Computed values

Calculations on As1 O3 Sr1 (space group P1) with r2SCAN yield an elastic modulus c11 of 63.8 GPa, an elastic modulus c12 of 42.9 GPa, an elastic modulus c13 of 42.6 GPa, an elastic modulus c22 of 68.6 GPa, an elastic modulus c23 of 48.3 GPa and an elastic modulus c33 of 128 GPa.
With r2SCAN, we obtain for Cu1 La2 S5 Y1 (space group Pnma) an elastic modulus c44 of 44.2 GPa, an elastic modulus c55 of 30.0 GPa and an elastic modulus c66 of 39.4 GPa.
With r2SCAN, we obtain for Ag4 Al1 In2 (space group Cm) an elastic modulus c11 of 99.7 GPa, an elastic modulus c12 of 77.6 GPa, an elastic modulus c13 of 59.1 GPa, an elastic modulus c22 of 90.9 GPa, an elastic modulus c23 of 60.4 GPa and an elastic modulus c33 of 139 GPa.
Calculations on ordered Cs0.5Na0.5ZnP (space group P-3m1) with r2SCAN yield an elastic modulus c11 of 125 GPa, an elastic modulus c12 of 33.8 GPa, an elastic modulus c13 of 12.5 GPa, an elastic modulus c33 of 51.3 GPa, an elastic modulus c44 of 18.1 GPa and an elastic modulus c14 of 5.7 GPa.
With r2SCAN, we obtain for Co1 Pt2 (space group Pnma) an elastic modulus c11 of 381 GPa, an elastic modulus c12 of 196 GPa, an elastic modulus c13 of 144 GPa, an elastic modulus c22 of 333 GPa, an elastic modulus c23 of 208 GPa and an elastic modulus c33 of 368 GPa.
With r2SCAN+rVV10, we obtain for YSc2In3Te6 (space group C2/m) an elastic modulus c11 of 66.5 GPa, an elastic modulus c12 of 17.3 GPa, an elastic modulus c13 of 23.0 GPa, an elastic modulus c22 of 66.9 GPa, an elastic modulus c23 of 22.9 GPa and an elastic modulus c33 of 58.0 GPa.
With r2SCAN, we obtain for Ni6 Ti1 W1 (space group P-6m2) an elastic modulus c11 of 425 GPa, an elastic modulus c12 of 171 GPa, an elastic modulus c13 of 138 GPa, an elastic modulus c33 of 436 GPa and an elastic modulus c44 of 76.5 GPa.
Calculations on Ge1 O9 V3 (space group Cc) with r2SCAN+U yield an elastic modulus c44 of 20.0 GPa, an elastic modulus c55 of 46.9 GPa, an elastic modulus c66 of 44.8 GPa, an elastic modulus c15 of -12.3 GPa, an elastic modulus c25 of 3.4 GPa and an elastic modulus c35 of 11.5 GPa.